When Ti3Ge4Si2 (C222) is calculated with AM05, the calculated VBM–CBM gap is 0.0 eV.